Simulation summary

formula  symmetry  system  functional  V/N [Å³/atom]
Sn₂Ge₃Si₃  Pm, monoclinic  (001) plane strained biaxially by +1.2%  DFT (r2SCAN)  25.0
InBN₂  P4̄m2, tetragonal  -  LAK  10.3
CdHgSbCl  P3m1, trigonal  pressurized to 0.5 GPa  DFT-PBE  34.8
SbAl₂PAs₂  I4̄m2, tetragonal  pressurized to 2 GPa  DFT-PBEsol  24.1